Calculated properties

* MoP [P63/mmc], started as NiAs type: PET-OMat-S (machine-learned potential) ΔHf -0.59 eV atom⁻¹
* AgInPCl [P3m1], +3% biaxial strain in the (10-10) plane: GGA-PBE mean atomic volume 28.3 Å³ per atom
* YLuZr2O7 [Imma], on the lattice of LaLuZr2O7: GGA-PBEsol theoretical minimum direct band gap 2.622 eV
* rock-salt RbBr: PBE+D3(BJ)+SOC average electron effective mass 0.39 mₑ
* CdMnTiO4 [Imma]: PBE+U magnetic moment per atom 0.00 μB per atom
* Fe2GaAl [P4/mmm]: MACE-MPA-0 (machine-learned potential) isotropic shear modulus μ (Hill approximation) 61.62 GPa, Hill-averaged Young's modulus 158.9 GPa, Poisson's ratio νH in the Hill approximation 0.290, longitudinal wave speed cL in a polycrystal 5.391 km s⁻¹, S-wave velocity of the polycrystalline material 2.934 km s⁻¹, Debye temperature (elastic) 424.6 K
* Fe8Co7Ni [P4/mmm], +0.5% biaxial strain in the (001) plane: WC theoretical E_gap 0.00 eV
* Ba2Mn3As2O2 [I-4m2], -2% uniaxial strain along [110]: GGA-PBEsol mean lateral strain ε_lat 0.586 %